DFT results

Ge2Si [I-4m2], ε_biax = +2% in the (001) plane / MACE-MPA-0 (machine-learned potential) / lowest optical phonon at the zone centre (negative if imaginary) 90.24 cm⁻¹
CsTlMnO2 [C2/m] / PBE+U / lattice constant a 15.22 Å / lattice constant b 3.641 Å / lattice constant c 10.00 Å / β of the conventional cell 119.2 °